Calculated properties

r2SCAN+U gives CrO7P2 (C2, monoclinic) an average Bader volume of Cr of 6.7 Å³, an average Bader volume of P of 2.7 Å³ and an average Bader volume of O of 13.8 Å³.

r2SCAN+rVV10 predicts that Pu2RbS8Sb (Cm, monoclinic) has a site-resolved magnetic moment (Pu) of 4.04 Bohr magnetons.

r2SCAN+rVV10 predicts that C2H6MgO6 (P21/c, monoclinic) has an average Bader volume of Mg of 4.6 Å³, an average Bader volume of H of 3.1 Å³, an average Bader volume of C of 6.1 Å³ and an average Bader volume of O of 16.9 Å³.

r2SCAN+U gives alpha-CoV2O6 (C2/m) a V_zz(Co) of 8.57 ×10²¹ V/m², a Co-site field-gradient asymmetry parameter of 0.60, a magnitude of e²qQ/h at the Co site of 87.0 MHz, a frequency of the uppermost Co NQR line of 17.9 MHz, a V_zz(V) of 5.57 ×10²¹ V/m² and a V-site field-gradient asymmetry parameter of 0.45.

hybrid DFT (HSE06) gives C3ClO3Tc (I-43m, cubic) a theoretical VBM–CBM gap of 4.24 eV.

r2SCAN+rVV10 predicts that KMoRbSe4 (P21/m, monoclinic) has a m_e* along b of 0.77 m0, an effective mass of electrons at an angle of 6° to the normal of the ab plane of 4.3 m0 and an electron mass 6° off the a-axis of 6.1 m0.

r2SCAN+rVV10 gives GaMo4Te8 (F-43m, cubic) an electron effective mass for density of states calculations of 5.8 m0, an electron effective density of states (Nc) at 300 K of 3.5e+20 cm^-3, a splitting between the lowest CB and the next like-spin CB of 0.60 eV, an energy separation to the opposite-spin conduction band minimum of 0.60 eV, a hole effective mass of 3.4 m0 and a m_dh* of 4.0 m0.

DFT (r2SCAN) predicts that Sc2Pd4GaSn (R-3m) has a spectral reflectance R(λ) at 450 nm of 35 %, a spectral reflectance R(λ) at 550 nm of 35 %, a spectral reflectance R(λ) at 633 nm of 57 % and a spectral reflectance R(λ) at 650 nm of 61 %.

DFT (r2SCAN) predicts that Cs3F8Ta (P63mc, hexagonal) has a NN Ta–F separation of 1.96 Å and a NN Cs–F separation of 3.00 Å.

DFT (r2SCAN) gives Mn2Pd8Ti (C2/m, monoclinic) a largest sphere-integrated spin magnetisation of 4.12 Bohr magnetons.

DFT (r2SCAN) gives CSnTiZr (P-3m1, trigonal) a N(E_F) of 0.41 per eV per atom.

DFT (r2SCAN) gives Ca3O18Rh2Se6 (R-3c, rhombohedral) a Rh 4d orbital occupancy per atom of 7.3, a Rh 4d-band center vs. VBM (occupied states) of -2.05 eV, a Se 4p orbital occupancy per atom of 2.1, a Se 4p-band center vs. VBM (occupied states) of -5.77 eV, an O 2p orbital occupancy per atom of 4.9 and an O 2p-band center vs. VBM (occupied states) of -3.79 eV.

DFT (r2SCAN) gives Au2CrFeS4 (P-3m1, trigonal) an elastic tensor component C11 of 119 GPa, an elastic tensor component C12 of 44.0 GPa, an elastic tensor component C13 of 69.2 GPa, an elastic tensor component C33 of 350 GPa, an elastic tensor component C44 of 20.5 GPa and an elastic tensor component C14 of 1.0 GPa.

DFT (r2SCAN) gives Au3Ni (P4/mmm, tetragonal) an average volume per atom of 15.7 Å3/atom.

DFT (r2SCAN) gives CuTi (P4mm, tetragonal) a Ti 3d PDOS at E_F (states/eV/Ti atom) of 0.83 and a Cu 3d PDOS at E_F (states/eV/Cu atom) of 0.081.

DFT (r2SCAN) gives AuOZr3 (Cmcm, orthorhombic) an unscreened free-electron (Drude) plasma energy of 3.06 eV, a lowest of the three principal unscreened plasma energies of 2.38 eV, a lowest plasmon excitation energy of 14.14 eV, a total solar absorptance of an opaque surface of 44 %, a visible transmittance T_vis at a film thickness of 10 nm of 21 % and a spectral extent of optical hyperbolicity of 0.00 eV.

DFT (r2SCAN) predicts that AsLaOPd (P4/nmm, tetragonal) has an unscreened free-electron (Drude) plasma energy of 3.92 eV, a lowest of the three principal unscreened plasma energies of 0.42 eV, a lowest plasmon excitation energy of 1.68 eV, a transparency bandwidth above the plasmon resonance of 0.35 eV, a total solar absorptance of an opaque surface of 57 % and a visible transmittance T_vis at a film thickness of 10 nm of 56 %.

DFT (r2SCAN) gives Ga3Y (R-3m, rhombohedral) a spectral reflectance R(λ) at 450 nm of 66 %, a spectral reflectance R(λ) at 550 nm of 68 %, a spectral reflectance R(λ) at 633 nm of 69 % and a spectral reflectance R(λ) at 650 nm of 69 %.

r2SCAN+rVV10 predicts that (NH4)4P4S8·2H2O (Pbam, orthorhombic) has a V_zz(P) of -0.82 ×10²¹ V/m², a P-site field-gradient asymmetry parameter of 0.46, a V_zz(O) of -14.6 ×10²¹ V/m², an O-site field-gradient asymmetry parameter of 0.76, a magnitude of e²qQ/h at the O site of 9.01 MHz and a frequency of the uppermost O NQR line of 2.48 MHz.

r2SCAN+rVV10 predicts that Pb3Bi2Se6 (R-3m) has a Pb 6s orbital occupancy per atom of 1.9, a Pb 6s-band center vs. VBM (occupied states) of -7.41 eV, a Pb 6p orbital occupancy per atom of 1.6, a Bi 6s orbital occupancy per atom of 2.0, a Bi 6s-band center vs. VBM (occupied states) of -10.53 eV and a Bi 6p orbital occupancy per atom of 2.3.

DFT (r2SCAN) gives CrTe4Ti2 (C2/m, monoclinic) an E_f of -0.74 eV per atom.

hybrid DFT (HSE06) gives filled skutterudite CaP12Ru4 a theoretical VBM–CBM gap of 0.00 eV.

DFT (r2SCAN) gives ordered Ba0.5Sr0.5GaAl (P4mm, tetragonal) an interband part of Im ε(ω) at a photon energy of 0.5 eV of 14, an interband part of Im ε(ω) at a photon energy of 0.75 eV of 12, an interband part of Im ε(ω) at a photon energy of 1 eV of 16, an interband part of Im ε(ω) at a photon energy of 1.25 eV of 21, an interband part of Im ε(ω) at a photon energy of 1.5 eV of 22 and an interband part of Im ε(ω) at a photon energy of 2 eV of 31.

hybrid DFT (HSE06) gives Cu2Se2SnTe2Zn (C2, monoclinic) a theoretical VBM–CBM gap of 0.60 eV.